initially bare β-Si3N4(10-10), after adsorbing 0.8 HF per nm², 1.32 nm² cell by r2SCAN+rVV10 (remark: a rebuilt layer, which a real surface needn't reach) => highest occupied level of the slab's upper half (relative to vacuum) -5.30 eV, lowest unoccupied level of the slab's upper half (relative to vacuum) -3.19 eV
AlN(10-10), with one OH on each top Al and one H on each top N, after replacing 6.5 OH per nm² by F, 0.93 nm² cell by HSE06//r2SCAN+rVV10 (remark: the starting surface has a lower form) => highest occupied level of the slab's upper half (relative to vacuum) -9.16 eV, lowest unoccupied level of the slab's upper half (relative to vacuum) -2.70 eV
hydroxylated β-Ga2O3(010), with 5.8 terminal OH and 5.8 bridging OH per nm², after adsorbing 2.9 HCl per nm², 1.37 nm² cell by HSE06//r2SCAN+rVV10 => highest occupied level of the slab's upper half (relative to vacuum) -7.87 eV, lowest unoccupied level of the slab's upper half (relative to vacuum) -3.43 eV
rearranged F-containing amorphous HfO2 after adsorption of 6.7 HF/nm², 1.20 nm² cell by HSE06//r2SCAN+rVV10 (remark: a rebuilt layer, which a real surface needn't reach; one patch of a glass that a learned potential made) => highest occupied level of the slab's upper half (relative to vacuum) -8.10 eV, lowest unoccupied level of the slab's upper half (relative to vacuum) -2.26 eV
4H-SiC(0001), with one H on each top Si atom, after adsorbing 24.4 O per nm², 0.98 nm² cell by r2SCAN+rVV10 (remark: a rebuilt layer, which a real surface needn't reach; on the hexagonally stacked one of this polytype's two terraces; this method missed its lab check on level shifts) => highest occupied level of the slab's upper half (relative to vacuum) -5.74 eV, lowest unoccupied level of the slab's upper half (relative to vacuum) -2.84 eV
F-terminated α-cristobalite SiO2(101) surface (4.9 F/nm²) after replacement of 3.7 O atoms per nm² with 2 F each, 1.63 nm² cell by HSE06//r2SCAN+rVV10 => highest occupied level of the slab's upper half (relative to vacuum) -10.73 eV, lowest unoccupied level of the slab's upper half (relative to vacuum) -2.11 eV
TiO2(110) (rutile, initially clean) following 1:2 O-to-Cl exchange of 5.2 O/nm², 1.15 nm² cell by r2SCAN+rVV10 (remark: a rebuilt layer, which a real surface needn't reach; sensitive to the slab's thickness) => highest occupied level of the slab's upper half (relative to vacuum) -8.41 eV, lowest unoccupied level of the slab's upper half (relative to vacuum) -6.14 eV
HCl/In2O3(111) (bixbyite phase, coverage 6.8 nm⁻², clean starting surface), 1.78 nm² cell by HSE06//r2SCAN+rVV10 (remark: a rebuilt layer, which a real surface needn't reach) => highest occupied level of the slab's upper half (relative to vacuum) -8.76 eV, lowest unoccupied level of the slab's upper half (relative to vacuum) -4.78 eV